{"compound": "extra carbon atom in an interstitial position near the SiO2/SiC(11-20) boundary (4H polytype)", "system": "0.8 Å into the amorphous SiO2 from interface 1, bonded to 1 C + 1 O at charge +2, bonded to 1 C + 1 O + 1 Si at charge 0", "method": "HISS", "remark": "one site in one model; shallow levels aren't counted", "stable charge with the Fermi level at the VBM of 4H-SiC [e]": 2, "stable charge with the Fermi level at the CBM of 4H-SiC [e]": 0.00}